- PdK$_2$O$_2$ (space group Immm), (013) face: r2SCAN specific surface energy 0.65 J/m^2
- W$_5$Nb$_3$ (space group R$\bar{3}$m), (10$\bar{1}$0) face: r2SCAN specific surface energy 3.38 J/m^2
- Al$_7$In$_{24}$BiN$_{32}$ (space group P1), (1$\bar{1}$1) face: r2SCAN specific surface energy 1.44 J/m^2
- RuMn$_2$V$_3$ (space group P4/mmm), (001) face: r2SCAN specific surface energy 3.00 J/m^2